Calculated properties

Q: What does ωB97M-V//ωB97X-D3(BJ) give for gaseous TaCl2(OiPr)2 (name: dichlorodiisopropoxotantalum) (remark: not checked against measurements)?
A: The IE_ad is 5.56 eV.

Q: What does CCSD(T)//ωB97X-D3(BJ) give for gaseous V(NMe2)2 (name: bis(dimethylamido)vanadium) (remark: not checked against measurements)?
A: The IE_ad is 5.92 eV and the E(neutral) − E(anion) with both at the neutral equilibrium geometry is 0.12 eV.